Within r2SCAN, Sn1 Y5 Zn2 in I4/mcm is found to have an electrons outside the atoms per formula unit of 0.29.